Crystal	Symmetry	System	Functional	Elastic strain energy [meV/atom]	Mean biaxial stress (tension positive) [GPa]
ordered In0.25Ga0.25Al0.5N	R-3m	+2% biaxial strain in the (0001) plane	PET-OMat-S (machine-learned potential)	12.84	9.981